Computed values

We ran r²SCAN+rVV10 on orthorhombic RbTaWO6 (No. 74) and found that its ρ_calc is 6.57 g cm⁻³, its E_compound − E_competing phases is 7 meV/atom and its energy of cohesion is 6.55 eV atom⁻¹.

When orthorhombic ZnAlON (No. 26) is calculated with the study of doping limits (r²SCAN, against HSE06's band edges), the p-type Fermi-level pinning energy above the valence-band maximum is 1.58 eV.

When the (011) surface of K2SO4 (Pnma) is calculated with r²SCAN, the surface energy is 0.38 J/m2.

When Tb4SiSe3 (I4/mmm) is calculated with r²SCAN, the degree of elongation of the equilibrium particle shape is 1.06, the Wulff shape flatness is 1, the area-weighted mean surface energy from the Wulff construction is 0.69 J/m2, the formation energy ΔE_f for a 5 nm crystallite is -1.704 eV atom⁻¹, the sphericity of the Wulff shape is 0.81 and the area fraction of {001} facets in the Wulff shape is 31.6 %.